low-density amorphous InGaZnO4 (4.75 g/cm³), Zn atom (neighbours O at 1.93, 1.93 and 2.00 Å; H at 1.75 Å; nearest metal Ga at 2.85 Å; 1.75 Å from the defect) at an O vacancy holding one H (charge 0; as H on metal; the missing O was bonded to 3 In; nearest metals In at 1.8 Å, In at 2.0 Å, In at 2.2 Å, Zn at 3.1 Å and Zn at 3.3 Å) by LAK on r²SCAN geometries (remark: not checked against measurements; a learned potential made the glass; it may ionize in a larger cell; the isotropic part lacks core polarization; this form is never the stable one in HSE06) -> isotropic ⁶⁷Zn hyperfine coupling 55.8 MHz, principal ⁶⁷Zn hyperfine value (smallest in size) 51.3 MHz, principal ⁶⁷Zn hyperfine value (middle in size) 51.5 MHz, principal ⁶⁷Zn hyperfine value (largest in size) 64.6 MHz
the reaction Ir(hfac)(CO)2* → Ir(CF3C(O)CC(CF3)O)(CO)2* + H* on Ir(111) precovered with 23.0 B per nm², 1.61 nm² cell, hfac: hexafluoroacetylacetonate by harmonic transition-state theory on RPBE//rev-vdW-DF2 (remark: the surface itself rearranges; the layer rearranges into a higher form than its reference, and a lower one may exist; the layer has a lower arrangement that the search missed; the search may have missed a lower arrangement of the layer; may be too fast, as any rise to the separated fragments isn't counted) -> log10 of the forward rate constant in s⁻¹ (200 °C) -5.4, log10 of the forward rate constant in s⁻¹ (300 °C) -2.0, log10 of the forward rate constant in s⁻¹ (400 °C) 0.4
non-crystalline In–Ga–Zn oxide with [In]:[Ga]:[Zn] = 2:3:1, Ga atom (bonded to 5 O; 3.92 Å from the defect) at interstitial H (charge +1; as a hydroxyl; nearest metals Ga at 2.4 Å, Ga at 2.5 Å, Ga at 2.6 Å, In at 2.8 Å and Zn at 2.8 Å) by HSE06 on r²SCAN geometries (remark: such values missed their lab check; a learned potential made the glass) -> quadrupole coupling C_Q of ⁷¹Ga -23.9 MHz
HfO2/SiO2 bilayer on Si(110), Si dangling bond (backed by three Si, a centre of the Pb family) with added H near the interface, 0.9 Å below the upper SiO2/Si(110) interface (interface 1), in the Si by HSE06 (remark: one site in one model; a lower structure may be missing; this method missed its lab check) -> passivation reaction energy (negative if exothermic) exchanging atoms with H2 molecules (Fermi level at mid-gap of Si) -0.73 eV
the reaction CH2NHC* → CHNHC* + H* on Co/Si-terminated CoSi2(110) by harmonic transition-state theory on optB88-vdW//rev-vdW-DF2 (remark: the same calculation in rev-vdW-DF2 missed its lab check on barriers) -> log10 of the forward rate constant in s⁻¹ (200 °C) 7.7, log10 of the forward rate constant in s⁻¹ (300 °C) 8.7, log10 of the forward rate constant in s⁻¹ (400 °C) 9.3, log10 of the backward rate constant in s⁻¹ (300 °C, per site at unit coverages) 8.9
an O dangling bond (backed by three Hf) near the interface of amorphous HfO2 on monolayer MoS2, 1.4 Å into the amorphous HfO2 from interface 2, total charge 0, reaction: O-H + H′2 → O-H′ + HH′ by r²SCAN+rVV10 (remark: one path at one site in one model; more than one step, with one saddle converged; only H's modes are counted; not checked against measurements) -> zero-point correction to the forward barrier (with hydrogen) -0.043 eV, zero-point correction to the forward barrier (with deuterium) -0.030 eV, zero-point correction to the reverse barrier (with hydrogen) -0.043 eV, zero-point correction to the reverse barrier (with deuterium) -0.030 eV, zero-point correction to the reaction energy (with hydrogen) 0.000 eV, zero-point correction to the reaction energy (with deuterium) 0.000 eV
BN (F-43m, No. 216), copper at the boron position, charge -1, spin 1/2, about Cs symmetry, nucleus: B with 4 N at 1.51 to 1.59 Å, 2.58 Å from the atom with the most spin, mean of 2 alike, the higher in isotropic coupling's size of 2 such by HSE06 (remark: in a test radical the isotropic part was over 25% off the all-electron value) -> principal ¹¹B hyperfine value (smallest in size) -1.38 MHz, principal ¹¹B hyperfine value (middle in size) -3.97 MHz, principal ¹¹B hyperfine value (largest in size) -4.93 MHz, core-polarization part of the isotropic ¹¹B hyperfine coupling 0.39 MHz
defect complex of C_O and F near the interface of amorphous Al2O3 on amorphous InGaZnO4, d_int = 6.3 Å (in a-InGaZnO4, from interface #2) by TASK (remark: one site in one model; shallow levels aren't counted; includes a wider rearrangement of the stack; its depth differs with its charge) -> stable charge with the Fermi level at the VBM of amorphous InGaZnO4 5 e
adsorbate-free amorphous Al2O3, etch step (*Cl)(*O)(*OH)2AlCl2 → the surface without it + AlCl3(g) (AlCl3 leaving; once the site has reacted with 3 HCl), at the Al that starts bonded to O at 1.87, O at 1.94, O at 1.99, Cl at 2.25, Cl at 2.35 and Cl at 2.43 Å, whose 1.94 Å bond breaks, whose 1.87 Å bond breaks, whose 1.99 Å bond breaks, 1.11 nm² cell by r²SCAN+rVV10 (remark: it's only for a move to another site; one patch of a glass that a learned potential made; the saddle covers only part of the step; the saddle may be that of another motion) -> zero-point correction to the activation barrier (from an intermediate) -0.03 eV
ordered inverse spinel Zn2SnO4 (P4122, No. 91), zirconium at the tin position, μi = μi(pure element) for every species by rev-vdW-DF2 with HSE06 band edges (remark: not checked against measurements) -> formation energy with Fermi level in mid gap -4.70 eV, most stable charge with Fermi level in mid gap 0.00 e
Si-H bond cleavage of cluster SiH(GeH3)2-H (SiGe model) by HF(aq) with H3O⁺(aq), 1 M pre-complexed etchant, +3 explicit H2O, direct reaction, no adduct formed by r²SCAN-D4/SMD//B3LYP-D4 (remark: this method missed its lab check; the change with temperature is unreliable) -> log10 of the Eyring rate per bond in s⁻¹ (80 °C, 1 mol/L of preassociated etchant) -1.9
HfAl (Cmcm, No. 63), Cl at a vacancy of Al near Al on Hf's site by r2SCAN -> relaxation volume (192-site supercell) -2.3 Å³, distance from the defect atom to the nearest Hf atom 2.44 Å
amorphous In-Ga-Zn oxide (In:Ga:Zn = 5:1:6), H atom (neighbours In at 1.82 Å (which has 4 O), Zn at 2.17 Å (4 O), In at 2.42 Å (5 O); nearest O at 2.40 and 2.55 Å) at an O vacancy with one H 2.4 Å away (charge -1; as H on metal; the missing O was bonded to 1 In and 2 Zn; the metals nearest to the vacant site are Zn at 1.5 Å, Zn at 1.6 Å, In at 2.4 Å, Zn at 2.8 Å and Zn at 2.9 Å) by HSE06 on r²SCAN geometries (remark: such values missed their lab check, which had only other elements; a learned potential made the glass; it may ionize in a larger cell; metals trap two of the electrons, and in HSE06 such forms are almost never as stable as charge +1) -> quadrupole coupling C_Q of ²H 0.040 MHz, field-gradient asymmetry η 0.02
amorphous In-Ga-Zn oxide (In:Ga:Zn = 4:2:3), O atom (bonded to 1 In and 2 Ga; 3.73 Å from the defect) at an O vacancy with one H 2.2 Å away (charge -1; as H on metal; the missing O was bonded to 2 In and 2 Ga; the metals nearest to the vacant site are In at 1.5 Å, Zn at 1.7 Å, In at 2.3 Å, Ga at 2.8 Å and Ga at 3.7 Å) by r2SCAN (remark: such values missed their lab check; a learned potential made the glass; metals trap two of the electrons, and in HSE06 such forms are almost never as stable as charge +1; the sign means little, as η is near 1) -> quadrupole coupling C_Q of ¹⁷O 3.19 MHz, field-gradient asymmetry η 0.90
thermal ALD of RuSi on Ru/Si-terminated CsCl-type RuSi(110) from Ru(Me-amd)2(CO)2, then SiH4, doses: 10 Pa for 2 s then 100 Pa for 10 s, with 5 s purges, Me-amd: N,N'-dimethylacetamidinate by a mean-field microkinetic model on optB88-vdW//rev-vdW-DF2 (worse than guessing on published processes) (remark: this model missed its lab check; growth from the precursor alone may be false; the model has no sink for the precursor's carbon, so any that stays limits growth; saturation is unsure, as dense layers rebuild the surface; unlimited, CVD-like growth from an endless supply of gas, off the film's composition, with solid Si3N4 favoured) -> net Ru growth per cycle (400 °C) 0.23 atoms/nm², net Si growth per cycle (400 °C) 0.35 atoms/nm²
(2×1)-reconstructed Ge(100) surface with each dimer atom capped by a single H, etch step (*Ge)2(*GeH)GeBr + HBr(g) → (*Ge)2GeBr2 + *GeH2 (HBr breaking the Ge-Ge dimer bond), 1.28 nm² supercell by r²SCAN+rVV10 -> change in the cell's outward dipole (at the transition state, from the surface before the step) -0.41 e Å, Hirshfeld charge of the reacting Br atom (at the transition state) -0.26 e, Hirshfeld charge of the reacting H atom (at the transition state) -0.05 e, change in the cell's outward dipole (with the products adsorbed, from the surface before the step) -0.10 e Å
Ta2AlC (P63/mmc, No. 194), one F atom captured by the Al monovacancy by PBEsol on rescaled r²SCAN geometries (remark: not checked against measurements) -> log10 of the vacancies per host atom needed to trap half of the F (100 °C) -15.9, log10 of the vacancies per host atom needed to trap half of the F (400 °C) -9.2, log10 of the vacancies per host atom needed to trap half of the F (800 °C) -6.1
m-ZrO2, niobium at the zirconium position, overall spin moment 0 μB when the defect charge is +1, 1 μB when it is 0 by DD-r²SCAN -> mass-weighted displacement ΔQ between the charge states (+1/0) 1.25 amu^½ Å, largest displacement of an atom between the charge states (+1/0) 0.12 Å
gaseous PdCp2, name: bis(cyclopentadienyl)palladium by ωB97M-V//ωB97X-D3(BJ) (remark: not checked against measurements; a ground state's spin is unsure) -> vertical ionization energy 6.31 eV, vertical electron affinity 0.72 eV, adiabatic electron affinity (the anion is rearranged) 1.42 eV
a bilayer of GaSe-type Ga2SSe (Se-Ga-Ga-S from the bottom) on GaSe-type Ga2SSe (S-Ga-Ga-Se from the bottom) midway between AbbA BccB and AbbA CaaC stacking, sites lettered from the bottom, anions in capitals by rev-vdW-DF2 (remark: not checked against measurements; sensitive to the choice of valence shells) -> energy relative to AbbA BccB stacking 12.80 meV per unit cell, interlayer spacing between the facing atomic planes 3.355 Å
m-HfO2(-111) surface without adsorbates, band of the antisymmetric Mo-F stretch of F bonded to Hf and Mo (one mode per cell) at the reacting site after the step MoF6 → MoF5* + F*, 1.3 nm² supercell by rev-vdW-DF2 (remark: other bonds also changed, which the equation doesn't show; the product may have lower forms) -> mean length of the stretching bonds 2.086 Å
diamond cubic Si (Fd-3m), interstitial Ru, neutral, 2 unpaired electrons, 1e20 defects/cm³ by PBEsol (partly with r²SCAN force constants) + T-matrix and Boltzmann transport (remark: the same calculation in r2SCAN missed its lab check; leaves out scattering by the defect's spin or reorientation; from a small supercell, whose images affect the defect strongly) -> lattice thermal conductivity at 200 K 79.6 W/(m K), lattice thermal conductivity at 400 K 44.5 W/(m K), lattice thermal conductivity at 600 K 31.7 W/(m K)
gaseous Mo(vtms)(CO)5, name: pentacarbonyl(vinyltrimethylsilane)molybdenum by G0W0@ωB97X-D3(BJ)//ωB97X-D3(BJ) (remark: not checked against measurements) -> binding energy of occupied level 1 (counted from the highest, with levels of like energy grouped) 7.7 eV, binding energy of occupied level 2 (counted from the highest, with levels of like energy grouped) 8.0 eV, binding energy of occupied level 3 (counted from the highest, with levels of like energy grouped) 10.5 eV, binding energy of occupied level 4 (counted from the highest, with levels of like energy grouped) 11.1 eV, binding energy of occupied level 5 (counted from the highest, with levels of like energy grouped) 11.4 eV, binding energy of occupied level 6 (counted from the highest, with levels of like energy grouped) 13.6 eV
amorphous Ga-Zn oxide (Ga:Zn = 5:1), Zn atom (bonded to 4 O at 1.90 to 2.01 Å), defect-free, quenched sample 3 by HSE06 on r²SCAN geometries (remark: such values missed their lab check; a learned potential made the glass) -> quadrupole coupling C_Q of ⁶⁷Zn 24.3 MHz
elementary step Si3H8(ads) → SiH3SiHSiH3(ads) + H(ads) on CO-precovered (5.7 nm⁻²) δ-Ni2Si(100) with Ni termination, indexed in the b < a < c setting, 1.05 nm² surface supercell by harmonic transition-state theory on rev-vdW-DF2 (remark: this method missed its lab check on clean surfaces' barriers; the layer rearranges into a higher form than its reference, and a lower one may exist; an adsorbate has partly split) -> log10 of the backward rate constant in s⁻¹ (300 °C, per site at unit coverages) 6.0
P_Nb in a-NbN, averaged over sites by r2SCAN (remark: not checked against measurements; a learned potential made the glass) -> substitution energy (against bulk P and bulk Nb) 2.74 eV
In-Ga-O in the amorphous phase (In:Ga at. ratio 1:5), O atom (bonded to 2 In and 2 Ga; to 1 In and 2 Ga without the defect; 3.03 Å from the defect) at interstitial H (charge -1; as H on metal; nearest metals Ga at 1.5 Å, In at 2.3 Å, Ga at 2.3 Å, Ga at 3.5 Å and Ga at 3.5 Å) by HSE06 on r²SCAN geometries (remark: such values missed their lab check; a learned potential made the glass; usually not the lowest form at this charge; includes a lasting rearrangement of the glass) -> quadrupole coupling C_Q of ¹⁷O -4.98 MHz
WSi2(112) surface reaction SiH3Cl* → SiH2Cl* + H* (tetragonal structure, Si-terminated slab, 14.5 at./nm² of preadsorbed Si), 1.24 nm² surface supercell by RPBE//rev-vdW-DF2 (remark: not checked against measurements; the surface itself rearranges; the layer rearranges into a lower form than its reference; an adsorbed state may be short-lived; the search may have missed a lower arrangement of the layer) -> reaction energy (each species adsorbed separately) -1.31 eV
bare 4H-SiC(11-20), O atom (in OH; bonded to H, and to Si of the surface) of reacted H2O (split into OH (on Si) and H (on C)), coverage 0.93 per nm² by r²SCAN ΔSCF on r²SCAN+rVV10 geometries (remark: not checked against measurements; other products may be lower) -> core-level O 1s binding-energy shift (relative to O bonded to 2 H in gaseous H2O) -3.36 eV, initial-state part of the O 1s shift (relative to O bonded to 2 H in gaseous H2O) -0.08 eV, final-state (screening) part of the O 1s shift (relative to O bonded to 2 H in gaseous H2O) -3.28 eV
amorphous In-Zn oxide (In:Zn = 1:2), hydroxyl's O at an O vacancy holding two H (charge +2) by LAK on r²SCAN geometries (remark: such values missed their lab check; a learned potential made the glass) -> size of the quadrupole coupling C_Q of ¹⁷O (mean over 7 sites) 5.63 MHz, size of the quadrupole coupling C_Q of ¹⁷O (lowest of 7 sites) 4.56 MHz, size of the quadrupole coupling C_Q of ¹⁷O (highest of 7 sites) 6.88 MHz, scatter (1σ) of the size of the quadrupole coupling C_Q of ¹⁷O (over 7 sites) 0.91 MHz
AlN, arsenic at the nitrogen position, overall spin moment 1 μB when the defect charge is +1, 0 μB when it is 0 by r2SCAN -> mass-weighted displacement ΔQ between the charge states (+1/0) 1.49 amu^½ Å, largest displacement of an atom between the charge states (+1/0) 0.21 Å
V_O–H complex near the a-HfO2/a-Al2O3 interface, d_int = 0.9 Å (in a-Al2O3, from interface #1) by r2SCAN (remark: one site in one model; a lower structure may be missing; the passivant doesn't stay bonded at the defect; a nearby site is lower; a lower state of another sort isn't counted; includes a wider rearrangement of the stack; its depth differs with its charge; not checked against measurements) -> binding energy (positive if bound) relative to interstitial H 4.6 Å into the amorphous Al2O3 (Fermi level at the VBM of amorphous HfO2) -0.21 eV